DFT results

InAsSnS (R3m) by PET-OMat-S (machine-learned potential) → formation energy per atom -0.2 eV/atom
Mg2ZrN2 (P-3m1) by LDA → formation energy per atom -1.5 eV/atom
WMo2Al (P42/mmc) by HSE06 (remark: doubtful: it includes the strain energy of another functional's geometry) → formation energy per atom -0.2 eV/atom
ordered VSi0.25Ge0.75 (R3) by PET-OMAD-S (machine-learned potential) → formation energy per atom -0.4 eV/atom
CdPbSe2 (C2/m) by rev-vdW-DF2 → formation energy per atom -0.5 eV/atom
TiZn2Ge (P4/mmm) by PBEsol → formation energy per atom -0.3 eV/atom
La2Al3C (Imm2) by r²SCAN → formation energy per atom -0.3 eV/atom
Ga2GeS (I-42d) by PET-MAD-S 1.6 (machine-learned potential) → formation energy per atom -0.4 eV/atom
AuCd2InSe4 (Cm) by r²SCAN+D3(BJ)-ATM → formation energy per atom -0.5 eV/atom
ordered W0.5Mo2.5Pt (P-4m2) by PBEsol → formation energy per atom -0.1 eV/atom
SnMgSSe (P-4m2) by PET-OMAD-S (machine-learned potential) → formation energy per atom -0.7 eV/atom
MgThBr6 (C2/m) by PET-MAD-S 1.6+D3(BJ) (machine-learned potential) → formation energy per atom -2.0 eV/atom
Rb2LiScCl6 (Fm-3m) by HSE06 → formation energy per atom -2.2 eV/atom
CdNbPd2 (P4/mmm) by r²SCAN → formation energy per atom -0.4 eV/atom
NbPd6Zn (P4/mmm) by r²SCAN → formation energy per atom -0.5 eV/atom
ordered In0.4Ga0.2Al0.4Sb (R3m) by PET-MAD-S 1.6 (machine-learned potential) → formation energy per atom -0.2 eV/atom
TiHfNbC3 (Imm2) by mBEEF → formation energy per atom -0.9 eV/atom
ordered Hf0.5Zr0.5W2 (F-43m) by PET-OMat-S (machine-learned potential) → formation energy per atom -0.1 eV/atom
Zr2ZnIn (Cmmm) by PET-OMAD-S (machine-learned potential) → formation energy per atom -0.3 eV/atom
ScWF6 (Fm-3m) by PBEsol → formation energy per atom -2.8 eV/atom
Ag7Cu (Fmmm) by LDA → formation energy per atom 0.0 eV/atom
Ba2SiS4 (Ama2) by MACE-MPA-0 (machine-learned potential) → formation energy per atom -1.6 eV/atom
GaAl6P4As3 (R3m) by LDA → formation energy per atom -0.5 eV/atom
Al2TeSBr2 (P-1) by r²SCAN+D3(BJ) → formation energy per atom -1.2 eV/atom